First-principles data

| crystal | space group | theory | result | measured |
|---|---|---|---|---|
| Al4GeS4 | No. 205 | r2SCAN shifted to the HSE06 gap | long-wavelength refractive index 2.49; high-frequency relative permittivity 6.19; refractive index at a wavelength of 589 nm 2.64; Abbe number (ν_d) 13; absorption threshold for vertical transitions at α = 1 μm⁻¹ 3.70 eV; calculated energy difference ΔE (absorption onset minus band gap) 0.15 eV | - |
| CaCuScSe3 | Cmcm | r2SCAN shifted to the HSE06 gap | long-wavelength refractive index 2.78; high-frequency relative permittivity 7.70; refractive index at a wavelength of 589 nm 3.14; long-wavelength birefringence 0.113; optical birefringence at 589 nm 0.094; absorption threshold for vertical transitions at α = 1 μm⁻¹ 1.80 eV | - |
| RaIn2O4 | No. 11 | r2SCAN shifted to the HSE06 gap | long-wavelength refractive index 1.95; high-frequency relative permittivity 3.78; refractive index at a wavelength of 589 nm 1.99; long-wavelength birefringence 0.020; optical birefringence at 589 nm 0.021; Abbe number (ν_d) 28 | - |
| MgPtPuO6 | P-31c | r2SCAN shifted to the HSE06 gap | long-wavelength refractive index 2.48; high-frequency relative permittivity 6.16; refractive index at a wavelength of 589 nm 2.75; long-wavelength birefringence 0.424; optical birefringence at 589 nm 0.635; absorption threshold for vertical transitions at α = 1 μm⁻¹ 2.35 eV | - |
| K2InTiBr6 | No. 2 | r2SCAN+U+rVV10 shifted to the HSE06 gap | long-wavelength refractive index 1.99; high-frequency relative permittivity 3.96; refractive index at a wavelength of 589 nm 2.18; long-wavelength birefringence 0.052; optical birefringence at 589 nm 0.066; absorption threshold for vertical transitions at α = 1 μm⁻¹ 2.39 eV | - |
| RbTl2CuO2 | No. 58 | r2SCAN+rVV10 shifted to the HSE06 gap | long-wavelength refractive index 2.38; high-frequency relative permittivity 5.65; refractive index at a wavelength of 589 nm 2.57; long-wavelength birefringence 0.163; optical birefringence at 589 nm 0.508; absorption threshold for vertical transitions at α = 1 μm⁻¹ 1.34 eV | - |
| PuBr2Cl3 | No. 8 | r2SCAN+rVV10 shifted to the HSE06 gap | long-wavelength refractive index 2.32; high-frequency relative permittivity 5.38; refractive index at a wavelength of 589 nm 2.14; long-wavelength birefringence 0.502; optical birefringence at 589 nm 0.190; absorption threshold for vertical transitions at α = 1 μm⁻¹ 1.45 eV | - |
| Na2RhF8 | No. 12 | r2SCAN shifted to the HSE06 gap | long-wavelength refractive index 1.69; high-frequency relative permittivity 2.87; refractive index at a wavelength of 589 nm 1.80; long-wavelength birefringence 0.185; optical birefringence at 589 nm 0.211; absorption threshold for vertical transitions at α = 1 μm⁻¹ 2.19 eV | - |
| La3EuHf4O14 | No. 166 | r2SCAN shifted to the HSE06 gap | long-wavelength refractive index 1.96; high-frequency relative permittivity 3.83; refractive index at a wavelength of 589 nm 1.99; long-wavelength birefringence 0.008; optical birefringence at 589 nm 0.017; Abbe number (ν_d) 34 | - |
| In2Se3 | No. 9 | r2SCAN+rVV10 shifted to the HSE06 gap | long-wavelength refractive index 2.64; high-frequency relative permittivity 6.98; refractive index at a wavelength of 589 nm 2.95; long-wavelength birefringence 0.024; optical birefringence at 589 nm 0.148; absorption threshold for vertical transitions at α = 1 μm⁻¹ 1.64 eV | In2Se3 (phase not stated): electronic permittivity = 9.53 |
| CsCl4F | No. 12 | r2SCAN+rVV10 shifted to the HSE06 gap | long-wavelength refractive index 1.74; high-frequency relative permittivity 3.03; refractive index at a wavelength of 589 nm 1.80; long-wavelength birefringence 0.725; optical birefringence at 589 nm 0.847; absorption threshold for vertical transitions at α = 1 μm⁻¹ 3.87 eV | - |
| UO2(H2AsO4)2·H2O | C2/c | r2SCAN+rVV10 shifted to the HSE06 gap | long-wavelength refractive index 1.72; high-frequency relative permittivity 2.96; refractive index at a wavelength of 589 nm 1.74; long-wavelength birefringence 0.125; optical birefringence at 589 nm 0.122; Abbe number (ν_d) 49 | - |
| TlInI2 | No. 38 | r2SCAN+rVV10 shifted to the HSE06 gap | long-wavelength refractive index 2.74; high-frequency relative permittivity 7.52; refractive index at a wavelength of 589 nm 3.22; long-wavelength birefringence 0.133; optical birefringence at 589 nm 0.354; absorption threshold for vertical transitions at α = 1 μm⁻¹ 2.01 eV | - |
| MgGa2Te4 | I-4 | r2SCAN+rVV10 shifted to the HSE06 gap | long-wavelength refractive index 2.79; high-frequency relative permittivity 7.80; refractive index at a wavelength of 589 nm 3.19; long-wavelength birefringence 0.019; optical birefringence at 589 nm 0.054; absorption threshold for vertical transitions at α = 1 μm⁻¹ 2.46 eV | - |
| Cu4Zr7S16 | R3m | r2SCAN shifted to the HSE06 gap | long-wavelength refractive index 3.09; high-frequency relative permittivity 9.54; refractive index at a wavelength of 589 nm 3.60; long-wavelength birefringence 0.027; optical birefringence at 589 nm 0.090; absorption threshold for vertical transitions at α = 1 μm⁻¹ 1.18 eV | - |
| LaInSe2 | No. 38 | r2SCAN+rVV10 shifted to the HSE06 gap | long-wavelength refractive index 3.81; high-frequency relative permittivity 14.5; refractive index at a wavelength of 589 nm 4.09; long-wavelength birefringence 0.968; optical birefringence at 589 nm 0.655; absorption threshold for vertical transitions at α = 1 μm⁻¹ 0.79 eV | - |